We ran RPBE on trigonal C2SiZr (No. 156) (remark: doubtful: it includes the strain energy of another functional's geometry) and found that its ΔE_f is -0.03 eV/atom.
We ran PET-OMat-S (machine-learned potential) on tetragonal PbSi14Sn (No. 111) and found that its ΔE_f is 0.13 eV/atom.
When rhombohedral As4CdIn4S (No. 160) is calculated with r2SCAN+D3(BJ) (remark: doubtful: it includes the strain energy of another functional's geometry), the ΔE_f is -0.45 eV/atom.
When monoclinic CHf2N2Ta (No. 6) is calculated with PET-MAD-S 1.6 (machine-learned potential), the ΔE_f is -1.49 eV/atom.
We ran r²SCAN on hexagonal Ge3Sn (No. 186) (remark: doubtful: it includes the strain energy of another functional's geometry) and found that its ΔE_f is 0.07 eV/atom.
When tetragonal GdRu2Si2 (No. 139) is calculated with GGA-PBEsol, the ΔE_f is -0.92 eV/atom.
When WMoAl10 (P312) is calculated with GGA-PBEsol, the ΔE_f is -0.20 eV/atom.
When monoclinic GePt2Si3Ti2 (No. 6) is calculated with PET-OMat-S (machine-learned potential), the ΔE_f is -0.54 eV/atom.